Computed values

Compound; Symmetry; Theory; Remark; Result
MgZn2WN4; I-42m, tetragonal; BLYP; doubtful; hole mass (harmonic mean over directions) 0.902 m_e
K4Li4TeSe3; Pm; DFT (r2SCAN); -; "hole mass (harmonic mean over directions) 0.779 m_e; highest zone-centre vibration of the computed cell 334.8 cm⁻¹; energy of mixing from KLiTe and KLiSe in the Pnma structure 9.693 meV/atom"